DFT results

Task: estimate the r²SCAN+rVV10 result for the reaction GeH2* → Ge* + H2(g) (elimination from an adsorbed fragment; the group's H leaves with one of its own H atoms) bridging neighbouring atoms of two dimers in one row (Ge and Ge) on otherwise H-terminated 1 ML Ge on Si(001)-(2×1) (in-plane supercell area 2.36 nm²).
Answer: ΔE_ZPE of activation -0.12 eV and change in zero-point energy on reaction to the separated products -0.13 eV

Task: estimate the RPBE//rev-vdW-DF2 result for the surface reaction AlH3Cl_ads → AlH3_ads + Cl_ads on single-crystal Mo(110) (remark: this method puts whole depositions too far uphill; a bond is so stretched that an adsorbate may be little more than its pieces).
Answer: reaction energy with each species adsorbed separately -0.23 eV

Q: What does r²SCAN+rVV10 give for the reaction Mo(CO)6 → Mo(CO)5* + CO on β-Si3N4(0001) with 6.0 OH and 6.0 NH per nm² (1.50 nm² cell) (remark: the slab has a lower form)?
A: The d(Mo–O) of the new bond in the product is 2.33 angstrom.

Q: What does ωB97M-V//ωB97X-D3(BJ) give for gaseous Cu(N2) (name: (dinitrogen)copper)?
A: The energy of the optimised cation relative to the vertically ionised molecule is -0.92 eV and the ΔE_relax (anion, neutral geometry → anion geometry) is -0.07 eV.